Computed values

| crystal | symmetry | theory | net magnetic moment [μB/atom] |
|---|---|---|---|
| NiF3 | P6/mmm | r2SCAN+U | 0.25 |